Experiment gives Sb2S3 (Pnma) a band gap of 1.62 eV. When Sb2S3 (space group R-3m) is calculated with rev-vdW-DF2, the theoretical energy gap is 0.29 eV.
When Lu4Pt3P4 (space group P-43m, No. 215) is calculated with HSE06, the theoretical energy gap is 0.61 eV.
In the lab, SiC (P63mc) shows a band gap of 3.2 eV (2H). We ran an optimally tuned hybrid on 2H-silicon carbide (space group P6_3mc, No. 186) and found that its theoretical energy gap is 3.47 eV.
When (NO)(SO2)(BF4) (space group P-1) is calculated with rev-vdW-DF2, the theoretical energy gap is 1.49 eV.
When Sn2IrO6 (space group P4_2/mnm, No. 136) is calculated with HSE06, the theoretical energy gap is 1.68 eV.
We ran HSE06 on In2Se2S (space group P6_1, No. 169) and found that its theoretical energy gap is 2.08 eV.
When BaBiO2I (space group I4_1/amd, No. 141) is calculated with HSE06+D3, the theoretical energy gap is 3.87 eV.
We ran HSEsol on MgIn2O4 (space group P4122) and found that its theoretical energy gap is 3.12 eV.